DFT results

r²SCAN+rVV10 run on C18H10N4O4Zn in P-1, (01-1) surface, ending in H (out of OH) over H (out of ZnCH), C, C, H, half a plane of C, N, ZnC (out of ZnCH), C, O (out of OH) and N finished: surface energy σ = 0.32 J/m2
HSE06 hybrid DFT run on O8P2RbV in #14, v_O center, Wyckoff position 4e at (0.04, 0.02, 0.9) (remark: further charges may be stable) finished: trap level Et − Ev (+/2+) = 0.36 eV, trap depth Ec − Et (+/2+) = 3.13 eV, trap level Et − Ev (0/+) = 2.22 eV, trap depth Ec − Et (0/+) = 1.27 eV